Simulation summary

The reaction O-H* + Y(MeCp)3 → O-Y(MeCp)2* + MeCpH (Y(MeCp)3 = tris(methylcyclopentadienyl)yttrium) on a-HfO2 with an OH site density of 6.7 sites/nm² (1.19 nm² cell, gas at 10 Pa) was studied in transition-state theory on optB88-vdW//r²SCAN+rVV10 (remark: r2SCAN+rVV10 missed its lab check on sticking probabilities; a lower path may exist; crowded by its periodic images; one patch of a glass that a learned potential made), where its activation energy of the reaction from the adsorbed state, from the local Arrhenius slope at 250 °C equals 0.35 eV and its log10 k_fwd (k_fwd in s⁻¹, adsorbed reactant) at 250 °C equals 9.2.
Within transition-state theory on r²SCAN+rVV10, the reaction ZnEt2 → ZnEt* + Et* (ZnEt2 = diethylzinc) at a full inhibitor layer of aniline (bound by aniline → C6H6N* + ½ H2; 4.5 per nm²) on clean TiN(100) surface (1.78 nm² cell, gas at 10 Pa) (remark: not checked against measurements; the product can fall back, so it assumes a further step that takes 1 s; with estimated vibrations) is found to have a log10(net TOF / s⁻¹) at 150 °C, without competing reactions of -26.8, a log10(net TOF / s⁻¹) at 250 °C, without competing reactions of -24.2 and a log10(net TOF / s⁻¹) at 350 °C, without competing reactions of -22.5.
The reaction Ru(EtCp)2 → RuC14H17* + H* (Ru(EtCp)2 = bis(ethylcyclopentadienyl)ruthenium) at a full inhibitor layer of (dimethylamino)trimethylsilane (bound by SiMe3(NMe2) → SiC3H9* + C2H6N*; 0.7 per nm²) on dehydrated amorphous SiO2 with 1.4 free OH groups per nm² and strained, exposed Si atoms (1.45 nm² cell) was studied in optB88-vdW//r²SCAN+rVV10 (remark: not checked against measurements; one patch of a glass that a learned potential made; the slab has a lower form), where its reaction energy to the adsorbed products, relative to the separated reactants equals -0.33 eV.